Calculated properties

| formula | symmetry | method | remark | ΔE_mix vs. R-3m K3Cu3As2 and R-3m Cs3Cu3As2 [meV atom⁻¹] |
|---|---|---|---|---|
| CsK2Cu3As2 | R-3m | DFT-LDA | doubtful: it includes the strain energy of another functional's geometry | -20.39 |